Computed values

| formula | space group | theory | formation energy [eV per atom] |
|---|---|---|---|
| SmRhO3 | Pnma | DFT (r2SCAN) | -2.40 |
| Al4CaTb | R-3m | BEEF-vdW | -0.43 |
| Mg2O3Zn | Immm | DFT (r2SCAN) | -2.50 |
| Ca2HfSe4 | Fd-3m | DFT (r2SCAN) | -1.83 |
| Ge2N4Ti | P-3m1 | r2SCAN+rVV10 | -0.69 |
| CsBa2Ag6 | P6/mmm | DFT (r2SCAN) | -0.17 |
| In2Ni | Fm-3m | DFT (r2SCAN) | -0.19 |
| Sc2Rh3Si5 | P4/mnc | DFT (r2SCAN) | -0.90 |
| La2Na3Th | P-3m1 | BEEF-vdW | 0.04 |
| B2SmTc2 | Fddd | DFT (r2SCAN) | -0.36 |
| As2CuTb | P4/nmm | DFT (r2SCAN) | -0.96 |
| AlBa3P3 | Cmce | r2SCAN+rVV10 | -1.25 |